First-principles data

gaseous AlCl2(NC4H8)⁺, doublet, cation of: dichloro(pyrrolidino)aluminium by ωB97X-D3(BJ) -> Hirshfeld charge on the Al atom 0.66 e, Hirshfeld charge on each Cl atom -0.10 e, Hirshfeld charge on the pyrrolidino ligand 0.55 e, Hirshfeld spin population on the Al atom 0.05, Hirshfeld spin population on each Cl atom 0.00, Hirshfeld spin population on the pyrrolidino ligand 0.95